DFT results

With PBE, we obtain for a sheet of HfTiSe4 (+2% uniaxial strain along a shortest lattice vector) a lattice parameter along the a axis of 3.736 Å, a b-axis length of 6.318 Å, a ⟨dNN⟩ of 2.606 Å, a thickness d from the bottommost to the topmost atom of 3.143 Å, a minimum distance from Hf to its nearest neighbors of 2.661 Å and a d_max from Hf to its first coordination shell of 2.678 Å.
With PBEsol, we obtain for hexagonal zirconium thallium carbide Zr2TlC (No. 194) ((11-20) plane strained biaxially by +3%) (remark: doubtful) an E_strained − E_unstrained of 25.23 meV atom⁻¹.
With PBE, we obtain for A7 Sb ((0001) plane strained biaxially by +2%) a lattice parameter along the a axis of 4.464 Å, a lattice parameter c of 11.28 Å, a density of 6.231 g/cm3, a ⟨dNN⟩ of 2.976 Å, a minimum distance from Sb to its nearest neighbors of 2.976 Å and a d_max from Sb to its first coordination shell of 2.976 Å. Experimentally, unstrained Sb (arsenic structure, R-3m) has a = 4.31, c = 11.279 Å (299 K, X-ray diffraction). Experimentally, unstrained Sb (hexagonal, R-3m) has a density of 6.69 g/cm³ (293 K).
Calculations on monoclinic In3Ga2 intermetallic (No. 12) with PBE yield an average volume per atom of 24 Å³ per atom.